Computed values

With r2SCAN+U, we obtain for Y3MoO6 (space group R-3, no. 148) a formation energy of -3.5 eV/atom. Calculations on RhVSe4 (space group Cm, no. 8) with r2SCAN+rVV10 yield a formation energy of -0.7 eV/atom.